Simulation summary

At the DFT (r2SCAN) level, rhombohedral Fe2 Ni1 O6 V1 (R32) shows an E<sub>f</sub> of -1.84 eV per atom. According to DFT (r2SCAN), orthorhombic Cu1 K1 Se3 Ti1 (Cmc2<sub>1</sub>) has an E<sub>f</sub> of -1.15 eV per atom. According to DFT (r2SCAN), trirutile Fe<sub>2</sub>TeO<sub>6</sub> has an E<sub>f</sub> of -1.43 eV per atom. At the DFT (r2SCAN) level, Sc3Ni2Al4 (P-6) shows an E<sub>f</sub> of -0.63 eV per atom. According to DFT-PBE, L12 NbRu<sub>3</sub> (Pm-3m) has an E<sub>f</sub> of -0.13 eV per atom. According to r²SCAN+rVV10, tetragonal Ba(OH)F·2H<sub>2</sub>O (P4/nmm) has an E<sub>f</sub> of -1.78 eV per atom. According to r²SCAN+rVV10, rhombohedral Br1 Sc1 Te1 (R3m) has an E<sub>f</sub> of -1.61 eV per atom. At the DFT (r2SCAN) level, triclinic Ba1 Cu1 Ni1 O3 (P-1) shows an E<sub>f</sub> of -1.55 eV per atom. According to DFT (r2SCAN), NaCr2O4 (Cmcm) has an E<sub>f</sub> of -2.20 eV per atom. At the DFT (r2SCAN) level, tetragonal Sb3 Sn1 (P-4m2) shows an E<sub>f</sub> of 0.14 eV per atom. At the r²SCAN+rVV10 level, monoclinic Sb1 Se1 Te1 Tl1 (P2<sub>1</sub>/m) shows an E<sub>f</sub> of -0.30 eV per atom. At the r²SCAN+rVV10 level, monoclinic Be1 Cl6 Cr1 Cs2 (P2<sub>1</sub>/m) shows an E<sub>f</sub> of -1.95 eV per atom. According to r²SCAN+rVV10, CsAlTeS (Immm) has an E<sub>f</sub> of -1.27 eV per atom. According to DFT (r2SCAN), orthorhombic Fe1 O3 Tl1 (Pnma) has an E<sub>f</sub> of -1.19 eV per atom. According to r²SCAN+rVV10, orthorhombic S4 Sn1 Sr1 Tl2 (P2<sub>1</sub>2<sub>1</sub>2) has an E<sub>f</sub> of -0.99 eV per atom. According to r²SCAN+rVV10, cubic Mn1 Rh1 Te1 (F-43m) has an E<sub>f</sub> of -0.45 eV per atom.